Pd4Sb3Sr2Y (space group P-4m2) by r2SCAN -> optical reflectivity R at 450 nm 35 %, optical reflectivity R at 550 nm 42 %, optical reflectivity R at 633 nm 46 %, optical reflectivity R at 650 nm 46 %